Simulation summary

With hybrid DFT (HSE06), we obtain for AsMn3O8 (space group #186) a magnitude of the largest Mn magnetic moment within atomic spheres of 2.96 Bohr magnetons.
Calculations on InNOZn (space group #26) with DFT (r2SCAN) yield a shortest Zn–N bond length of 1.98 Å, a shortest Zn–O bond length of 2.05 Å and a shortest In–N bond length of 2.12 Å.
Calculations on B8 BeTe with DFT (r2SCAN) (remark: metallic, and in good metals electrons carry most of the heat) yield a B/G of 4.73, a longitudinal sound velocity of 3.90 km s⁻¹, a transverse wave speed c_T of 1.58 km s⁻¹, an average speed of sound of 1.79 km s⁻¹, a Debye temperature (Θ_D) of 199 K and a κ_L,min of 0.54 W m-1 K-1.
With DFT (r2SCAN), we obtain for GeSc2Zn3 (space group #25) a μ_0M_s of 0.013 T and a P(E_F) of -2 %.
Calculations on Sr3CrN3 (space group Cmcm) with hybrid DFT (HSE06) yield a calculated energy gap of 1.5 eV.
With DFT (r2SCAN), we obtain for OSc2YZn (space group #123) a shortest Sc–O bond length of 2.20 Å, a shortest Y–O bond length of 2.32 Å and a shortest Y–Zn bond length of 3.11 Å.
With DFT (r2SCAN), we obtain for Er2O6W (space group #13) an Er 5d orbital occupancy per atom of 1.1, a normalized first moment of the occupied Er 5d projected density of states about the VBM of -2.74 eV, a W 5d orbital occupancy per atom of 3.0, a normalized first moment of the occupied W 5d projected density of states about the VBM of -4.16 eV, an O 2p orbital occupancy per atom of 4.9 and a normalized first moment of the occupied O 2p projected density of states about the VBM of -2.06 eV.
With DFT (r2SCAN), we obtain for Al2Ga2Ni3 (space group #166) a shortest Ni–Ga bond length of 2.41 Å and a shortest Ni–Al bond length of 2.42 Å.
Calculations on MgSc3Zn4 (space group #139) with DFT (r2SCAN) yield a (ρλ)_max (worst transport axis) of 23.1 ×10⁻¹⁶ Ω m².
With r²SCAN + SOC, we obtain for Mo2SSe3 (space group #187) a VB spin splitting of 0.00 meV and a conduction band spin-splitting energy of 3 meV.
With DFT (r2SCAN), we obtain for O6PtRuSr2 (space group #12) a Pt 5d orbital occupancy per atom of 7.9, an occupied Pt 5d band center relative to the Fermi level of -3.14 eV, a Ru 4d orbital occupancy per atom of 5.6, an occupied Ru 4d band center relative to the Fermi level of -4.15 eV, an O 2p orbital occupancy per atom of 5.0 and an occupied O 2p band center relative to the Fermi level of -3.20 eV.
Calculations on Na2O2Ra2S4U (space group #2) with hybrid DFT (HSE06) yield a calculated energy gap of 2.6 eV.